Simulation summary

SrVAsO<sub>6</sub> (P-31c) / r²SCAN + spin-orbit coupling (remark: The holes are so heavy that they may hop rather than move in bands, which the calculation assumes) / Seebeck coefficient S of the undoped material at 900 K: -782 μV/K
LaIrCuGe<sub>2</sub> (I-4m2), Mössbauer signal from 193Ir nuclei / r²SCAN / Mössbauer quadrupole splitting of iridium: -2.35 mm/s / principal EFG component V<sub>zz</sub> at the Ir site: -15.2 ×10²¹ V/m² / electric field gradient asymmetry η at the iridium nucleus: 0.00
Cu2SiTe3 (Cc), Te on Si's site / HSE (remark: further charges may be stable) / charge-state transition level (0/-) referenced to the VBM: 0.41 eV / charge-state transition level (0/-) under the CBM: 0.46 eV
La<sub>2</sub>AuIn<sub>3</sub> (Pmm2) / r²SCAN / principal EFG component V<sub>zz</sub> at the Au site: 40.3 ×10²¹ V/m² / electric field gradient asymmetry η at the gold nucleus: 0.13 / absolute value of eQV_zz/h at the gold nucleus: 533 MHz / highest nuclear quadrupole resonance frequency of gold: 267 MHz
TlMnCrCl<sub>6</sub> (P312) / r²SCAN + spin-orbit coupling / Mn orbital magnetic moment (spin quantization axis along c): 0.005 μB / Mn orbital moment for magnetization along [1 −1 0]: 0.004 μB / Cr orbital moment for magnetization along [1 −1 0]: -0.018 μB
Mg3As2 (Ia-3), at 300 K / r²SCAN / cutoff frequency for 50% of the phonon heat transport in 100 nm grains: 55 cm^-1 / cutoff frequency for 90% of the phonon heat transport in 100 nm grains: 123 cm^-1
KV(SO<sub>4</sub>)<sub>2</sub> (C2/m), at a temperature of 300 K / r²SCAN+U / percentage contribution of four-phonon processes to the scattering of heat-carrying phonons: 14 / percent of lattice heat conduction due to interband phonon tunneling: 15
Mn3Co8Si5 (Pm-3m) / r²SCAN / CIELAB red-green coordinate a*: 4 / b* value: -4 / CIELAB chroma: 6
1L-PbI<sub>2</sub>/Al(110) / r²SCAN+rVV10 with HSE06 band edges (remark: this method failed a lab check: a barrier's change between two contacts, against spectra) / electron Schottky barrier: -0.264 eV
P3<sub>1</sub>21 GeO<sub>2</sub>(10-11)/I23 Bi<sub>12</sub>GeO<sub>20</sub>(100) / r²SCAN+rVV10 with HSE06 band edges (remark: this method missed its lab check) / electron barrier from Bi<sub>12</sub>GeO<sub>20</sub> into GeO<sub>2</sub>: 0.41 eV
PbFI on Bi2Te3 / r²SCAN+rVV10 with HSE06 band edges / electron barrier from Bi<sub>2</sub>Te<sub>3</sub> into PbFI: 0.908 eV
ordered Ba<sub>1.5</sub>Sr<sub>0.5</sub>ZnWO<sub>6</sub> (R3m), at a temperature of 300 K / r²SCAN / median phonon group velocity (heat-carrying modes): 2.2 km s⁻¹